Calculations on the neutral O interstitial in trigonal Sc5AlN6 (P-3m1, No. 164) (supercell size: 48 atoms, reference: pure elements) with r2SCAN+D3(BJ)-ATM yield a defect formation energy of 0.7 eV.
Calculations on In5AlAsP5 (R3) with DFT (PBEsol) yield a calculated band gap of 0.8 eV.